Task: estimate the MACE-MPA-0 (machine-learned potential) result for Pb2SnTiO6 [Fm-3m, cubic] (remark: without LO-TO splitting).
Answer: top optical phonon 746 cm-1

Q: What does DFT-PBE give for SnSiO4 [Cc] (remark: without LO-TO splitting)?
A: The top optical phonon is 1085 cm-1.

Task: estimate the EAM (force field) result for CsCl-type CoAl (under biaxial strain of -2% in the (001) plane).
Answer: volume 14.2 Å³/atom

Task: estimate the r2SCAN+rVV10 result for SnMoSe4 [P-6m2].
Answer: volume 23.1 Å³/atom